| Crystal | System | Method | Remark | Result |
|---|---|---|---|---|
| the aqueous cleavage of the Si-O bond of Si(CH3)-O at a corner of the cage Si4O6, whose other corners bear H (a cluster model of a low-k organosilicate) by water | 3 further explicit waters, in pure water, direct path with no adduct | r2SCAN-D4/SMD//B3LYP-D4 | this method missed its lab check | Gibbs energy of the reactant complex relative to the separated reactants (25 °C) 24.1 kJ/mol; Gibbs energy of the transition state relative to the separated reactants (Si-O forms, Si-O breaks and 4 H transfers, 25 °C) 70.0 kJ/mol; Gibbs energy of the product complex relative to the separated reactants (25 °C) -55.2 kJ/mol |
| substitutional Ge_(1−x)Ga_x (Fd-3m, x = 3.12%, [Ga] = 1.4×10²¹ cm⁻³) | periodic array of neutral dopants, at the undoped r2SCAN lattice | r2SCAN meta-GGA | not checked against measurements | calculated change in the band gap from the dopants' lattice strain alone 0.000 eV |
| non-crystalline In–Ga–Zn oxide with [In]:[Ga]:[Zn] = 1:1:4 | Zn atom (bonded to 3 O and 1 H; to 4 O without the defect; 2.02 Å from the defect) at an O vacancy holding one H (charge +1; as H on metal; the missing O was bonded to 4 Zn; nearest metals Zn at 2.0 Å, Zn at 2.0 Å, Zn at 2.0 Å, Zn at 3.0 Å and Zn at 3.4 Å) | HSE06 on r2SCAN geometries | such values missed their lab check; a learned potential made the glass | quadrupole coupling C_Q of ⁶⁷Zn 38.3 MHz |
| otherwise H-covered Ge(110) | reaction SiH4(g) → SiH3* + H* (dissociative adsorption) at two bonded surface atoms (bare Ge and bare Ge), 1.36 nm² cell | r2SCAN+rVV10 | - | Si-Ge distance at the transition state (a bond that the reaction forms) 2.83 Å; H-Ge distance at the transition state (a bond that the reaction forms) 1.65 Å; Si-H distance at the transition state (a bond that the reaction breaks) 1.82 Å; lower bound on the transition state's imaginary frequency 292 cm-1 |